PBEsol run on Cu₂AgInTiSe₄ in P4̄2m (remark: doubtful: the cell and its end members may not have kept one structure) finished: energy relative to the composition-weighted average of Ag₃InTiSe₄ and Cu₃InTiSe₄ in their P4̄3m forms = -21.44 meV atom⁻¹